Simulation summary

α-cristobalite SiO2(101) with 4.9 single silanols per nm², etch step (*NH)SiF2(CH3) + HCl(g) → *NH2 + SiClF2(CH3)(g) (HCl breaking the last Si-N back bond), 1.63 nm² cell; rev-vdW-DF2//r2SCAN+rVV10 (remark: not checked against measurements); energy of adsorption before reaction (negative = favourable) -0.30 eV; E(separated products) − E(separated reactants) 0.00 eV; rxn energy (sep. reactants → sep. products, best site found) -0.14 eV; E(adsorbed products) − E(separated reactants) -0.43 eV; desorption energy E<sub>des</sub> of the volatile product 0.44 eV